First-principles data

Crystal  Symmetry  Method  Formation energy per atom [eV per atom]
ZrWS2Te2  P3m1  optB88-vdW  -0.76